{"formula": "transition state for conversion of ZrClI3 and HI into ZrI4 and HCl by homogeneous vapor-phase protonolysis", "case": "via the spin-singlet route", "xc": "ωB97X-D3(BJ)", "length of the forming H–Cl bond [Å]": 1.61, "Mayer bond order between the bond-forming H and Cl atoms": 0.38}
{"formula": "gas-phase protolysis Co(tmeda)Cl2 + (CH3)2NNH2 → Co(CH3N(CH3)NH)(tmeda)Cl + HCl", "case": "tmeda: tetramethylethylenediamine", "xc": "ωB97X-D3(BJ)", "H-Cl distance (new bond, second product) [Å]": 1.28, "Mayer bond index for the H-Cl bond formed in the second product": 0.99}
{"formula": "entrance-channel complex of the gas-phase In(CH3O)Cl2 + CH3OH → In(CH3O)2Cl + HCl protolysis", "case": "spin singlet", "xc": "ωB97X-D3(BJ)", "H–Cl distance (bond formed in the reaction) [Å]": 3.57, "Mayer bond order for the hydrogen–chlorine bond established in the course of the reaction": 0.00}
{"formula": "entrance-channel complex of the gas-phase SiHCl2OH + H2O → SiHCl(OH)2 + HCl protolysis", "case": "spin singlet", "xc": "ωB97X-D3(BJ)", "H–Cl distance (bond formed in the reaction) [Å]": 3.12, "Mayer bond order for the hydrogen–chlorine bond established in the course of the reaction": 0.00}